First-principles data

TiTaPtAl3 (space group Amm2), Au substituting for Pt, 1 in 6 | HSE03 | electronic DOS in a window of about ±0.4 eV centered on the Fermi energy: 0.341 states/eV per atom
AlB2-type uranium diboride, C_{i} (q = 0), supercell size: 36 atoms | r²SCAN+D4 | electronic DOS in a window of about ±0.4 eV centered on the Fermi energy: 0.922 states/eV per atom
Zr4O (space group Pm-3m, #221), v_{Zr} (q = 0) (14-fold site), supercell size: 40 atoms | r2SCAN | electronic DOS in a window of about ±0.4 eV centered on the Fermi energy: 0.793 states/eV per atom
SnSc8Sb5 (space group I-4, #82), Ar_{i} (q = 0), supercell size: 28 atoms | PBEsol | electronic DOS in a window of about ±0.4 eV centered on the Fermi energy: 0.828 states/eV per atom
VNbHf2N4 (space group P3m1, #156) | r²SCAN-L | electronic DOS in a window of about ±0.4 eV centered on the Fermi energy: 0.365 states/eV per atom
WAl5 (space group P6322), Hf substituting for W, 1 in 6 | MS0 | electronic DOS in a window of about ±0.4 eV centered on the Fermi energy: 0.230 states/eV per atom
Ir8BaP4 (space group P-1, #2), Te_{P}, sublattice concentration 1/8 | PBEsol | electronic DOS in a window of about ±0.4 eV centered on the Fermi energy: 0.441 states/eV per atom
Ga7Ni5Sc (space group Imm2, #44) | r2SCAN (remark: doubtful: the average over energy may be far from the value at the Fermi level itself, and can even change the other way) | electronic DOS in a window of about ±0.4 eV centered on the Fermi energy: 0.470 states/eV per atom